Calculations on V₄Fe₅Al [P4/mmm, #123] with PBEsol yield a bulk modulus B0 of 233 GPa. With MACE-MPA-0 (machine-learned potential), we obtain for NbIr2Rh [P4/mmm] a bulk modulus B0 of 333 GPa.